the gas-phase abstraction Pt(CH3)3Cp + Cl → Pt(CH2)(CH3)2Cp + HCl was studied in PW6B95-D3(BJ) on a saddle from the learned potential OrbMol-v2 (remark: not checked against measurements; DFT didn't confirm this saddle), where its ΔEel(TS) vs. isolated reactants for the S = 1/2 path equals -43.9 kJ mol⁻¹.